Simulation summary

| formula | system | method | remark | activation energy [eV] | backward barrier from the adsorbed products [eV] | max(Ej − Ei) over all states i and later states j of the reaction path, including the desorbed state [eV] |
|---|---|---|---|---|---|---|
| amorphous SiO₂ with 4.1 OH/nm² | reaction O-H* + O-SiH2(NEt2)* → (O)2SiH2* + HNEt2 (later ligand exchange; following O-H* + SiH2(NEt2)2 → O-SiH2(NEt2)* + HNEt2; the grafted Si is bonded to one O of the surface), 1.45 nm² supercell | HSE06-D3(BJ)//r2SCAN+rVV10 | r2SCAN+rVV10 missed its lab check on barriers; may be largely strain; one patch of a glass that a learned potential made | 0.61 | 0.86 | 0.61 |